| crystal | method | remark | result |
|---|---|---|---|
| In₀.₂₅Al₀.₆₂₅Ga₀.₁₂₅Sb/In₀.₆₂₅Ga₀.₃₇₅As₀.₅₆₂₅Sb₀.₄₃₇₅ heterojunction, (001) orientation, at the in-plane lattice constant of InAs₀.₅₆₂₅Sb₀.₄₃₇₅ | HSE06 with spin–orbit coupling | a layer has next to no gap | electron barrier from the first layer into the second -1.15 eV; hole barrier from the first layer into the second -0.0821 eV; theoretical first layer's gap 1.20 eV; theoretical second layer's gap -0.0309 eV |
| In₀.₅Ga₀.₅As/MgS₀.₇₅Te₀.₂₅ heterojunction, (110) orientation, at the in-plane lattice constant of In₀.₄₃₇₅Al₀.₅₆₂₅As | HSE06 with spin–orbit coupling | this method failed a lab check: barrier for electrons | electron barrier from the first layer into the second 1.01 eV |
| GaSb/In₀.₈₇₅Al₀.₁₂₅As₀.₅Sb₀.₅ heterojunction, (001) orientation, at the in-plane lattice constant of GaSb | HSE06 with spin–orbit coupling | - | electron barrier from the first layer into the second -0.464 eV; hole barrier from the first layer into the second 0.187 eV; theoretical first layer's gap 0.589 eV; theoretical second layer's gap 0.312 eV |
| ZnSe/Cd₀.₆₈₇₅Mg₀.₃₁₂₅S₀.₉₃₇₅Se₀.₀₆₂₅ heterojunction, (001) orientation, at the in-plane lattice constant of ZnSe | HSE06 with spin–orbit coupling | - | electron barrier from the first layer into the second -0.472 eV; hole barrier from the first layer into the second 0.729 eV; theoretical first layer's gap 2.32 eV; theoretical second layer's gap 2.58 eV |